Calculated properties

HfTa2SiC4 (P3m1, #156) was studied in HSE06, where its calculated band gap equals 0.00 eV.
Within HSE06, YAgSSe (R3m, #160) is found to have a density of 5.589 g/cm³, a mean distance to the nearest neighbour of 2.803 Å, a lattice constant a of 4.071 Å, a lattice constant c of 19.12 Å and a mean distance from the Ag site to its 6 nearest neighbours of 2.875 Å.
Within HSE06, Ru2Nb (P63/mmc, #194) (on the lattice of MoRu2) is found to have a density of states within about 0.2 eV of the Fermi level of 0.685 states/eV per atom.
Within LDA, WCu3As2 (P-4m2, #115) is found to have a density of states within about 0.2 eV of the Fermi level of 0.300 states/eV per atom.